Formula & Space group & Theory & Remark & Largest site-resolved magnetic moment [Bohr magnetons] \\
\hline
Sn$_{8}$CuSrBa$_{6}$O$_{24}$ & Cm & r2SCANh & the magnetic order is undecided & 0.68 \\